Calculated properties

compound & space group & case & functional & remark & result \\
\hline
Ru₃CoSi₈ & Cmmm, No. 65 & - & DFT-PBEsol & - & DOS within ~0.4 eV of EF 0.441 states/eV per atom \\
In₂Ni₄K & I4/mcm, No. 140 & - & DFT-PBE & - & formation energy 0.0 eV/atom \\
PtVSe₄ & C2/m, No. 12 & -2.4% biaxial strain in the (100) plane, other dimensions held & RPBE & - & DOS within ~0.2 eV of EF 0.399 states/eV per atom; spin polarization around the Fermi energy 58.85 %; maximum local spin moment 1.349 μ_B \\
Co₂₁Mo₂C₆ & Fm3̄m, No. 225 & - & DFT-PBE & - & net magnetic moment μ 0.6 Bohr magnetons per atom \\
In₆TeSSe₄ & Cm, No. 8 & - & HSE06@PBE & - & calculated smallest direct gap 1.314 eV \\
AlGa₂P₂As & I4̄m2, No. 119 & on the lattice of In2AlP2As & DFT-PBEsol & - & bulk modulus B 38 GPa \\
half-Heusler FeVSb & - & on the lattice of NbFeSb & DFT-PBE & - & lowest optical phonon frequency at Γ (imaginary shown as negative) 172.0 cm^-1 \\
SrLa3Co4P4 & P4mm & - & DFT-PBE & - & formation energy -0.9 eV/atom \\
AlWTi & Fmm2, No. 42 & - & DFT-PBEsol & - & DOS within ~0.2 eV of EF 0.819 states/eV per atom \\
Pt3Hg & Pm-3m & +1.6% biaxial strain in the (111) plane, other dimensions held & PET-OMAD-S (machine-learned potential) & - & energy difference ΔE with respect to the unstrained lattice 11.05 meV per atom; ⟨σ∥⟩ (tension positive) 6.620 GPa \\
PbCuCaO₄ & I4mm, No. 107 & - & DFT-PBEsol & - & volume 12 Å^3/atom \\
GaIn₂Sb₂P & Imm2, No. 44 & - & MACE-MPA-0 (machine-learned potential) & without LO-TO splitting & highest phonon wavenumber at q = 0 (without LO–TO splitting) 293 cm^-1 \\